Calculated properties

| compound | case | method | remark | result |
|---|---|---|---|---|
| Ru(0001), with a quarter layer of O in hcp hollows (2×2) | Cl atom (bonded to 3 Ru of the surface) of reacted SnCl4 (split into Cl3Sn (on O and Ru) and Cl (on Ru)), coverage 0.99 per nm² | r2SCAN on r2SCAN+rVV10 geometries | other products may be lower | Q_Bader of Cl (ground state) -0.42 e; final-state partial charge on Cl from Bader analysis, including the charge of the core hole 0.00 e; Bader electrons gained by the adsorbate upon core-hole creation (overestimates the charge transfer) 0.63 |
| amorphous SiO₂ bearing 4.1 OH groups per square nanometer | Cl atom (in C3H8ClOSi; bonded to Si; accepting an H bond from O) of the adsorbed product of the step O-Si(nPr)Cl2* + H2O → O-Si(nPr)Cl(OH)* + HCl (earlier: Si(nPr)Cl3 binds at O-H and loses Cl as HCl), at a coverage of 0.69/nm² | r2SCAN on r2SCAN+rVV10 geometries | one small patch, and a learned potential made the glass; the surface is metastable, as it has a lower form; the product may have lower forms | Q_Bader of Cl (ground state) -0.76 e; final-state partial charge on Cl from Bader analysis, including the charge of the core hole 0.01 e; Bader electrons gained by the adsorbate upon core-hole creation (overestimates the charge transfer) 0.11 |
| Si(100)(2×1) with 0.5 ML OH and 0.5 ML H paired on each dimer, with OH confined to one side of the row | Cl atom (in BCl2; bonded to B; one of 2 alike) of reacted BCl3 (split into BCl2HO (with OH from the slab, with no bond to the surface) and Cl (on Si)), at a coverage of 0.85/nm² | r2SCAN on r2SCAN+rVV10 geometries | other products may be lower | Q_Bader of Cl (ground state) -0.72 e; final-state partial charge on Cl from Bader analysis, including the charge of the core hole 0.06 e; Bader electrons gained by the adsorbate upon core-hole creation (overestimates the charge transfer) 0.14 |
| bare Ir(111) | Cl atom (bonded to Ga) of intact adsorbed GaCl3, coverage 0.98 per nm² | r2SCAN on r2SCAN+rVV10 geometries | at best metastable, as a reacted form is lower; a charge-transfer final state, so the main line may lie higher | final-state partial charge on Cl from Bader analysis, including the charge of the core hole 0.07 e; Bader electrons gained by the adsorbate upon core-hole creation (overestimates the charge transfer) 0.67 |